In$_6$Se$_5$S (Cm, monoclinic), two-dimensional structure, 1-layer-thick film
functional: PBE+D3(BJ)
cleavage energy: 0.30 J/m2

Bi$_2$Te$_2$Se (R-3m, rhombohedral), two-dimensional structure, layer count 3
functional: PBE+D4
cleavage energy: 0.42 J/m2

Janus SnSSe, two-dimensional structure, layer count 2
functional: MACE-MPA-0+D3(BJ) (machine-learned potential)
cleavage energy: 0.38 J/m2

Sb$_2$SeTe$_2$ (R3m, rhombohedral), two-dimensional structure, 1-layer-thick film
functional: DFT-LDA
cleavage energy: 0.40 J/m2

2H-cadmium diiodide, two-dimensional structure, layer count 3
functional: PET-OMAD-S+D3(BJ) (machine-learned potential)
cleavage energy: 0.38 J/m2

ScHO$_2$ (Cmc2$_1$, orthorhombic), two-dimensional structure, layer count 2
functional: PET-OMat-S+D3(BJ) (machine-learned potential)
cleavage energy: 1.02 J/m2

MoWTe$_4$ (Cm, monoclinic), two-dimensional structure, layer count 2
functional: rVV10
cleavage energy: 0.46 J/m2

YMoSe3 (P3m1), sheet, 1 layer
functional: PBE+D3(BJ)
cleavage energy: 0.52 J/m2